When a (10-11)-oriented surface of Sr3VO4(AsO4) (space group R3, No. 146) is calculated with HSE06, as a correction to r2SCAN (remark: a learned potential puts a cut that couldn't be used 0.07 J/m² lower), the E_vac − EC (HSE06) is 0.41 eV and the ionisation potential at the HSE06 level is 6.02 eV.
When a (013)-oriented surface of LiTe (space group Pmmn, No. 59) is calculated with r2SCAN+D4, the vacuum work function is 5.41 eV.
When CdIn2GeN4 (space group I-42m) is calculated with HSE06+D3, the formation energy from the elements is -0.04 eV per atom.
We ran HSE06 hybrid DFT on Na23Sb7S32 (space group C2) and found that its computed E_gap is 2.82 eV.
When V5S9 (space group P-3m1, No. 164) is calculated with r2SCAN meta-GGA, the net spin moment is 0.50 Bohr magnetons per atom.
When a (012)-oriented surface of Cs6Cu3MnTa2Se4S8 (space group Fddd, No. 70) is calculated with r2SCAN meta-GGA, the specific surface energy is 0.20 J m⁻².
When a (013)-oriented surface of KPb12MoS14 (space group P1, No. 1) is calculated with r2SCAN+rVV10, the specific surface energy is 0.42 J m⁻².
When Na2(BH4)Cl (space group I41/a, No. 88) is calculated with r2SCAN+rVV10, the net spin moment is 0.00 Bohr magnetons per atom.
We ran r2SCAN meta-GGA on Hf3C2P2 (space group P-3m1) and found that its volume per atom is 15.0 Å³ per atom.
We ran r2SCAN meta-GGA on V5O9 (space group C2/m, No. 12) and found that its calculated density is 4.33 g/cc, its formation energy ΔEcp relative to the most competing phases is 149 meV atom⁻¹ and its cohesive energy per atom is 6.02 eV per atom.
When RaGe (space group P212121, No. 19) is calculated with r2SCAN meta-GGA, the net spin moment is 0.00 Bohr magnetons per atom.
We ran GGA-PBEsol on a (11-23)-oriented surface of TiVMoN3 (space group R3, No. 146) and found that its specific surface energy is 3.14 J m⁻².
We ran r2SCAN+rVV10 on Cd3Zn6Al2S11 (space group P31m, No. 157) and found that its bulk modulus B0 is 62 GPa.
We ran r2SCAN meta-GGA on GaTeI (space group P21/c, No. 14) and found that its volume per atom is 37.3 Å³ per atom.
We ran r2SCAN meta-GGA on Lu2MnMo2O12 (space group Pbcn, No. 60) (remark: the magnetic order is undecided) and found that its net spin moment is 0.06 Bohr magnetons per atom.
We ran r2SCAN meta-GGA on Pd6Zn2Si (space group P-62m, No. 189) and found that its net spin moment is 0.00 Bohr magnetons per atom.
We ran r2SCAN+U on elpasolite Rb2NaFeF6 and found that its formation energy from the elements is -2.98 eV per atom.
We ran r2SCAN meta-GGA on Sc2(NH2)F5 (space group C2) and found that its self-trapping energy for holes is 1.68 eV and its self-trapped hole (STH) level above Ev is 3.65 eV.
We ran r2SCAN meta-GGA on a (001)-oriented surface of BaIrAs2 (space group Cmcm, No. 63) and found that its vacuum work function is 3.33 eV.
We ran r2SCAN meta-GGA on Nd3BeAlSe3S4 (space group P63mc, No. 186) and found that its volume per atom is 23.2 Å³ per atom.
When Na2SiO3 (space group P63mc, No. 186) is calculated with r2SCAN meta-GGA, the calculated density is 2.57 g/cc, the formation energy ΔEcp relative to the most competing phases is 79 meV atom⁻¹ and the cohesive energy per atom is 5.03 eV per atom. As measured, Na2SiO3 (Cmc21) has a density of 2.614 g/cm³.
When Ca8Ga2As2Se7 (space group P-3m1) is calculated with r2SCAN+rVV10, the shear modulus is 39 GPa and the Young's modulus of elasticity is 94 GPa.
When Heusler HoPd2Sn is calculated with r2SCAN meta-GGA (remark: 4f moments left out), the net spin moment is 0.00 Bohr magnetons per atom.
We ran r2SCAN meta-GGA on ZnGaIr4Te4 (space group P-3m1, No. 164) and found that its volume per atom is 22.4 Å³ per atom.